HSE06 run on HfZrSi2 (space group Pmn21) finished: calculated band-gap energy = 0.0 eV
r2SCAN run on Ti8Sb (space group I4/mmm) finished: calculated band-gap energy = 0.0 eV
r2SCAN run on GdRhZn (space group No. 62) finished: calculated band-gap energy = 0.0 eV
r2SCAN+rVV10 run on Cs2IrS2 (space group No. 71) finished: calculated band-gap energy = 0.0 eV
HSE06 run on ScOCl (space group No. 59) finished: calculated band-gap energy = 6.0 eV
r2SCAN run on TaIrGa (space group P-62m) finished: calculated band-gap energy = 0.0 eV
HSE06 run on C20H18I4N4O2 (space group No. 2) finished: calculated band-gap energy = 0.8 eV
GW (G₀W₀@r2SCAN) run on Ca3SnF2 (space group Cmcm) finished: calculated band-gap energy = 1.8 eV
HSE06 run on Ca3BN3 (space group P63/m) finished: calculated band-gap energy = 2.3 eV
HSE06 run on MgGaAs (space group No. 63) finished: calculated band-gap energy = 0.0 eV
r2SCAN run on LiBC4O8 (space group No. 62) finished: calculated band-gap energy = 3.9 eV
HSE06 run on InGeWO6 (space group P42nm) finished: calculated band-gap energy = 2.2 eV
HSE06 run on CsCoPO4 (space group No. 14) finished: calculated band-gap energy = 5.0 eV
HSE06 run on C8H10Br2MnN4O2 (space group No. 15) finished: calculated band-gap energy = 2.8 eV
r2SCAN run on Mg2Ni2Al (space group No. 15) finished: calculated band-gap energy = 0.0 eV
HSE06 run on BaPdPt2Si2 (space group No. 164) finished: calculated band-gap energy = 0.0 eV